{"compound": "RaF2", "space_group": "Fm-3m", "method": "r2SCAN", "average on-site harmonic force constant for radium [N/m]": 108, "average on-site harmonic force constant for fluorine [N/m]": 50}
{"compound": "CdAl4Sb4S", "space_group": "R3m", "system": "electrons", "method": "r2SCAN+SOC", "remark": "The undoped crystal's own electrons and holes change the coefficient by 10 μV/K or more up to 10¹⁸ per cm³ at 900 K, and the second set's often at heavier doping and lower temperature too. Those values hang on the gap, and on giving electrons and holes the same relaxation time. r2SCAN usually makes a gap too narrow. HSE06 gives these bands a gap of 1.14 eV", "Seebeck coefficient at 600 K and a carrier concentration of 1e+18 cm⁻³ [μV K⁻¹]": -381, "Seebeck coefficient at 600 K and a carrier concentration of 1e+19 cm⁻³ [μV K⁻¹]": -195, "Seebeck coefficient at 600 K and a carrier concentration of 1e+20 cm⁻³ [μV K⁻¹]": -70}